Simulation summary

Cu2HgGeSe2Te2 (space group C2), Au substituting for Hg, 1 in 4 by GGA-PBEsol → substitution energy 0.44 eV
BaMg4In8 (space group C2/m, monoclinic), neutral Mg self-interstitial, relative to the pure elements, supercell of 26 atoms by DFT-LDA (remark: doubtful: it includes the strain energy of another functional's geometry) → formation energy 0.42 eV
Mg2Pd3Sn2 (space group R3m), (11-20) surface, 4.5 Å film by HSE → density of states within about 0.2 eV of the Fermi level 0.316 states/eV per atom
andalusite (Al2SiO5) by SevenNet-0 (machine-learned potential) → formation energy -2.97 eV per atom; vs experimental value: formation enthalpy -2587.5 kJ/mol (andalusite, 298.15 K)
Zr4N, (110) thin film, ~11 Å thick, outermost Zr replaced by Hf by r²SCAN → density of states within about 0.2 eV of the Fermi level 0.894 states/eV per atom
In2Al3As5 (space group Cm, monoclinic), neutral Al antisite on the As site (site 3 of 5), 30 atoms per supercell by BEEF-vdW (remark: doubtful: the moment doesn't fit the electron count, so bands are partly filled on this k-mesh) → net spin moment of the cell 0.877 μB, largest spin moment on one atom 0.071 μB
BiSb2GaSe6, neutral Sb vacancy (5-fold site) in a sheet, 20-atom cell by HSE (remark: doubtful) → theoretical widest gap near the Fermi level 0.822 eV
K2IrBr6 (space group Fm-3m), (111) surface, 5.9 Å film by DFT-LDA (remark: doubtful: it includes the strain energy of another functional's geometry) → surface energy 0.16 J/m²
Zr6AgIn (space group Pm-3), Ga substituting for In, 1 in 4 by GGA-PBEsol → density of states within about 0.4 eV of the Fermi level 0.947 states/eV per atom
Ga7P3As4 (space group R3, rhombohedral), Cd dopant on a Ga site (site 3 of 3), on 1 of 14 sublattice sites by PBEsol+D3(BJ) → substitution energy 1.43 eV
Ti2Ru (space group Cmcm, orthorhombic), (010)-oriented surface, 19.8-Å-thick slab by BEEF-vdW → work function 4.54 eV
MnAgIn2Se4 (space group I-42m, tetragonal) by v2-sregTM → theoretical band gap 0.00 eV
NaLi3H12Si8O24 (space group P1) by GGA-PBEsol (remark: doubtful: the cell isn't fully relaxed) → longitudinal speed of sound in a polycrystal 5.762 km/s, transverse speed of sound in a polycrystal 3.519 km/s, elastic Debye temperature 533.1 K
CdSnZnO3 (space group P21/m, monoclinic), Cu dopant on a Zn site, on 1 of 4 sublattice sites by MACE-MPA-0+D3(BJ) (machine-learned potential) (remark: doubtful: it relaxed to a cell whose proportions differ from the given one's by over 8%) → substitution energy 1.77 eV
Hf6VSb2 (space group P31m), neutral Hf-on-Sb antisite, 27-atom cell by GGA-PBEsol → density of states within about 0.4 eV of the Fermi level 0.885 states/eV per atom
Hf2ZrC2 (space group R-3m, rhombohedral), Nb dopant on a Zr site, on 1 of 7 sublattice sites by r2SCAN+SOC → density of states within about 0.4 eV of the Fermi level 0.461 states/eV per atom